Calculated properties

[r2SCAN+U] Ca1 O8 P2 U1 (Pnma): effective density of valence states at 300 K = 2.6e+21 per cm³, distance to the next valence band of its spin = 0.00 eV, distance to the valence top of the other spin = 1.52 eV
[r2SCAN+rVV10] CsFe2S3 (Cmcm): field gradient Vzz (Cs) = 1.97 ×10²¹ V/m², field gradient's asymmetry (Cs) = 0.55, quadrupole coupling size (Cs) = 0.163 MHz, highest NQR line (Cs) = 0.034 MHz, field gradient Vzz (Fe) = 3.09 ×10²¹ V/m², field gradient's asymmetry (Fe) = 0.59